With RPA@PBEsol, we obtain for Mn2NiPd (P4/mmm) (remark: doubtful: it includes the strain energy of another functional's geometry) a ΔH_mix relative to MnPd (P4/mmm) and MnNi (P4/mmm) of 56.44 meV/atom.